Computed values

## a Ge dangling bond (backed by three O) near the interface of GeO2 on Ge(001), 3.6 Å into the amorphous GeO2 from interface 2
TASK results
remark: one site in one model; the same calculation in HSE06 missed its lab check
(0/-1) charge transition level above the Ge VBM: 0.47 eV